Calculated properties

When the 6-cation-layer unsupported (101) slab of anatase TiO2 (space group I41/amd) (2x1 cell, bare film, Dy-doped at 2 Ti sites with 1 O vacancy, cell area 39 Å², dopants in the 2nd cation layer) is calculated with r2SCAN on r2SCAN+rVV10 geometries (remark: not checked against measurements), the solution energy (taking up bixbyite Dy2O3 and giving off rutile TiO2) is 0.811 eV per Dy and the vacuum-level step change ΔΔE_vac (doped minus undoped, dopant side minus opposite side) is -0.44 eV.
We ran PBEsol on r2SCAN+rVV10 geometries on an isolated slab with 6 metal-atom layers built from bulk ferroelectric Pca21 HfO2 in the (100) orientation (polar c axis, 1×2 surface cell (51 Å²), unpassivated, 2 Dy_Hf + 1 V_O per cell, Dy in the surface cation layer) (remark: not checked against measurements; the doped film is only metastable) and found that its dopant solution energy per Dy atom, bixbyite Dy2O3 consumed and monoclinic HfO2 released is 0.069 eV per Dy and its vacuum-level step change ΔΔE_vac (doped minus undoped, dopant side minus opposite side) is -1.01 eV.